{"formula": "Ir4Y2GeSi3", "sg": "P-4m2, no. 115", "xc": "r²SCAN", "remark": "metallic, and in good metals electrons carry most of the heat", "ratio of bulk modulus to shear modulus": 2.74, "speed of longitudinal sound waves [km/s]": 5.09, "transverse speed of sound [km/s]": 2.52, "mean acoustic wave velocity [km/s]": 2.83, "Debye temperature [K]": 329, "theoretical minimum κ_L [W/m-K]": 0.86}
{"formula": "Cs2PtF6 (cesium hexafluoroplatinate(IV))", "sg": "Fm-3m, no. 225", "xc": "r²SCAN", "ratio of bulk modulus to shear modulus": 2.36, "speed of longitudinal sound waves [km/s]": 2.28, "transverse speed of sound [km/s]": 1.19, "mean acoustic wave velocity [km/s]": 1.33, "Debye temperature [K]": 145, "theoretical minimum κ_L [W/m-K]": 0.35}
{"formula": "AlAu3Y4", "sg": "Pmm2, no. 25", "xc": "r²SCAN", "remark": "metallic, and in good metals electrons carry most of the heat", "ratio of bulk modulus to shear modulus": 3.74, "speed of longitudinal sound waves [km/s]": 3.63, "transverse speed of sound [km/s]": 1.61, "mean acoustic wave velocity [km/s]": 1.82, "Debye temperature [K]": 187, "theoretical minimum κ_L [W/m-K]": 0.46}
{"formula": "BiNiO3 (bismuth nickelate)", "sg": "P-1, no. 2", "xc": "r2SCAN+U", "ratio of bulk modulus to shear modulus": 1.90, "speed of longitudinal sound waves [km/s]": 4.92, "transverse speed of sound [km/s]": 2.74, "mean acoustic wave velocity [km/s]": 3.05, "Debye temperature [K]": 399, "theoretical minimum κ_L [W/m-K]": 1.1}